DFT results

Compound & Symmetry & Case & Theory & Remark & Result & measured \\
\hline
ScAuIn$_{5}$ & P4/mmm, tetragonal & ε = -3% along [001], all other strain components zero & PET-OMAD-S (machine-learned potential) & - & ΔE vs. the undeformed cell 5.696 meV atom⁻¹; uniaxial stress σ (positive in tension) -2.841 GPa & - \\
Pd$_{2}$Co$_{3}$Ni$_{2}$ & R3m, rhombohedral & -2% isotropic strain within the (11$\bar{2}$0) plane & EAM (force field) & - & ΔE vs. the undeformed cell 8.658 meV atom⁻¹; half-trace of the in-plane stress tensor (compression negative) -5.665 GPa & - \\
TiPtGe & P4/nmm, tetragonal & - & SCAN & doubtful: it includes the strain energy of another functional's geometry & ΔE$_{f}$ -0.78 eV atom⁻¹ & - \\
YF$_{3}$ & P6$_{3}$/mmc, hexagonal & - & HSE06+BSE & - & binding energy E$_{b}$ of the lowest-energy direct exciton 1.748 eV; lowest bright exciton energy 8.241 eV; n at 589 nm including e–h interaction 1.673 & YF3 (Pnma): refractive index = 1.46 (at 2500 nm) \\
AgHBr$_{2}$ & I4/mcm, tetragonal & - & r²SCAN & doubtful & directionally averaged hole effective mass (harmonic mean) 1.448 mₑ & - \\
BaVS$_{3}$ & Pm$\bar{3}$m, cubic & - & r2SCAN-L & - & calculated bandgap energy 0.00 eV & - \\
SiP$_{2}$O$_{6}$F$_{2}$ & P$\bar{3}$, trigonal & - & SevenNet-0+D3(BJ) (machine-learned potential) & - & lowest zone-center optical phonon frequency (negative if imaginary) 138.0 cm^-1 & - \\
Ba$_{2}$Cu$_{2}$Cd$_{2}$Te$_{5}$ & P1, triclinic & P = 1.5 GPa & PET-OMAD-S (machine-learned potential) & - & volume 29.1 Å^3/atom & - \\